Within PBEsol, ordered In0.5Sc0.5N (R3m, #160) is found to have a lowest Γ-point phonon frequency excluding acoustic modes (imaginary reported as negative) of 106.3 cm^-1, an average electronic part of the relative permittivity of 7.104 and a static refractive index n(0) averaged over directions of 2.665. Within SevenNet-l3i5 (machine-learned potential), Zr3GeO8 (Immm, #71) is found to have a lowest Γ-point phonon frequency excluding acoustic modes (imaginary reported as negative) of 83.63 cm^-1.